{"formula": "Pd2TiTe3", "sg": "P21/m, monoclinic", "xc": "r²SCAN+rVV10", "occupation n_4d per Pd atom": 9.3, "band center ε_4d − EF of occupied Pd states [eV]": -3.17, "occupation n_3d per Ti atom": 2.8, "band center ε_3d − EF of occupied Ti states [eV]": -1.78, "occupation n_5s per Te atom": 1.8, "band center ε_5s − EF of occupied Te states [eV]": -11.35}
{"formula": "Ni3Pd2", "sg": "R-3m", "xc": "DFT-r2SCAN", "nearest-neighbour spacing d(Ni–Ni) [Å]": 2.46, "minimum Ni–Pd interatomic distance [Å]": 2.60}
{"formula": "WMo2Se2S4", "sg": "P-6m2, hexagonal", "xc": "r²SCAN+rVV10 shifted to the HSE06 gap", "calculated absorption onset relative to the band gap [eV]": 0.87, "direct optical absorption onset E_onset at 10 μm⁻¹ [eV]": 2.09, "direct contribution to the absorption coefficient at 589 nm [per μm]": 11, "η_max of an ideal 0.5 μm thick solar cell (direct transitions only) [%]": 12.3}
{"formula": "Ni4CuSi", "sg": "C2/m, monoclinic", "xc": "DFT-r2SCAN", "hyperbolic spectral bandwidth Δ(ħω) [eV]": 0.00, "average interband ε₂ between 800 and 2500 nm": 42}
{"formula": "C3H10Cl2N2", "sg": "P21/c, monoclinic", "xc": "r²SCAN+rVV10", "hull distance [meV atom⁻¹]": 298, "cohesive energy Ec [eV atom⁻¹]": 3.69, "crystallographic density Dx [g/cm^3]": 1.53}
{"formula": "CaLa3Mg2", "sg": "P4/mmm, tetragonal", "xc": "DFT-r2SCAN", "ε2^inter(0.5 eV)": 61, "ε2^inter(0.75 eV)": 54, "ε2^inter(1 eV)": 36, "ε2^inter(1.25 eV)": 38, "ε2^inter(1.5 eV)": 31, "ε2^inter(2 eV)": 14}
{"formula": "Sr2Cu2Sn3", "sg": "Cmcm, orthorhombic", "xc": "DFT-r2SCAN", "volume per atom [Å³ per atom]": 25.3}
{"formula": "La5SbS4", "sg": "Immm, orthorhombic", "xc": "r²SCAN+rVV10", "L* (CIELAB colour)": 51, "a*": 1, "yellowness (b*)": -6, "C* (CIELAB color)": 6}